Computed values

PBEsol+DMFT predicts that a neutral Cu-on-Mn antisite in LiCu3MnS4 (P-43m) (36-atom cell) has a largest local d moment surviving at long times in the paramagnet of 3.396 μB and a largest unscreened (instantaneous) d-shell local moment of 3.612 μB.